Computed values

compound; case; theory; remark; Hf 4f7/2 core-electron binding energy (CEBE) from the adsorbate-free substrate's vacuum level on a scale anchored to one measured line [eV]
(-111)-oriented monoclinic HfO2 after surface hydroxylation (2.3 × 10¹⁴ terminal and 2.3 × 10¹⁴ bridging OH groups/cm²); "Hf atom (in C11H13Hf; bonded to 11 C, and to O of the surface) of the adsorbed product of the step O-H* + HfCp2Me2 → O-Hf(C5H5)2Me* + CH4, surface coverage 0.76 nm⁻²"; PBEsol ΔSCF on r²SCAN+rVV10 geometries; "its lab check passed, but had no case like this; its calibration, in a metal, may not carry over; the product may have lower forms; less sure for a transition metal in a compound"; 20.41